{"compound": "Pd3B", "space_group": "C2/m", "method": "r²SCAN", "net moment [μB per atom]": 0.00}
{"compound": "Y2ThO4ClF", "space_group": "P-3m1", "method": "r²SCAN", "net moment [μB per atom]": 0.00}
{"compound": "Zn₂Ta₂N", "space_group": "P3̄m1, trigonal", "method": "r²SCAN", "net moment [μB per atom]": 0.00}
{"compound": "Au₂Sr₄KSi₂Cl₃", "space_group": "R3̄m, rhombohedral", "method": "r2SCAN+rVV10", "net moment [μB per atom]": 0.00}
{"compound": "Al₂Zn₂Au₅PdMg₂", "space_group": "P3̄m1, trigonal", "method": "r²SCAN", "net moment [μB per atom]": 0.00}
{"compound": "Mo₆BiY₁₁Ba₁₈O₅₄", "space_group": "C2/m, monoclinic", "method": "r²SCAN", "net moment [μB per atom]": 0.00}
{"compound": "Al₈Hf₉B₁₂", "space_group": "P3̄m1, trigonal", "method": "r²SCAN", "net moment [μB per atom]": 0.00}
{"compound": "TaMn6RuAs2", "space_group": "P4mm", "method": "r²SCAN", "remark": "the magnetic order is undecided", "net moment [μB per atom]": 0.05}
{"compound": "TiAl2Ge", "space_group": "P42/mmc", "method": "r²SCAN", "net moment [μB per atom]": 0.00}
{"compound": "B-type terbium(III) oxide", "method": "r²SCAN", "remark": "4f moments left out", "net moment [μB per atom]": 0.00}
{"compound": "Cu2ReCl6", "space_group": "P-1", "method": "r2SCAN+rVV10", "net moment [μB per atom]": 0.00}
{"compound": "AgCs₆I₅", "space_group": "P3̄m1, trigonal", "method": "r2SCAN+rVV10", "net moment [μB per atom]": 0.00}
{"compound": "stannous fluoride", "space_group": "I4mm, tetragonal", "method": "r²SCAN", "net moment [μB per atom]": 0.00}
{"compound": "NiMgLa₂O₆", "space_group": "R3̄, rhombohedral", "method": "r2SCAN+U", "net moment [μB per atom]": 0.00}
{"compound": "LaY3Se4", "space_group": "P63/mmc", "method": "r2SCAN+rVV10", "net moment [μB per atom]": 0.00}
{"compound": "ZnS2O7", "space_group": "P21/c", "method": "r²SCAN", "net moment [μB per atom]": 0.00}
{"compound": "LaKTeO₅", "space_group": "Pnma, orthorhombic", "method": "r²SCAN", "net moment [μB per atom]": 0.00}
{"compound": "In₆Ag₂Ni", "space_group": "P3̄m1, trigonal", "method": "GGA-PBEsol", "net moment [μB per atom]": 0.00}
{"compound": "AlZn₅Mg₂OF₁₅", "space_group": "Pmm2, orthorhombic", "method": "r²SCAN", "net moment [μB per atom]": 0.00}
{"compound": "NiSe₆I₂", "space_group": "P1̄, triclinic", "method": "r2SCAN+rVV10", "net moment [μB per atom]": 0.00}
{"compound": "ZnGa3ON3", "space_group": "P1", "method": "r²SCAN", "net moment [μB per atom]": 0.00}
{"compound": "Mo₂TiP", "space_group": "I4̄2m, tetragonal", "method": "r²SCAN", "net moment [μB per atom]": 0.00}
{"compound": "Hg₈Mg₂₃Bi₂Te₃₁", "space_group": "Pm, monoclinic", "method": "HSEsol", "net moment [μB per atom]": 0.00}
{"compound": "Ba₂Sr₃O₉", "space_group": "P1, triclinic", "method": "r²SCAN", "net moment [μB per atom]": 0.00}